{"formula": "zinc-blende SiGe", "sg": "F-43m", "case": "P on Ge's site next to interstitial O, an ordered alloy, charge 0, spin 1/2, about Cs symmetry, nucleus: Si with 4 Ge at 2.40 to 2.41 Å, 5.94 Å from the atom with the most spin, mean of 2 alike", "xc": "HSE06 hybrid DFT", "remark": "this charge is never the stable one; probably depends on the cell's size; sensitive to the k-mesh; the isotropic part lacks core polarization", "²⁹Si isotropic hyperfine coupling constant [MHz]": -21.0, "²⁹Si anisotropic HFCC A_aniso (A∥ = A_iso + 2A_aniso) [MHz]": -0.92}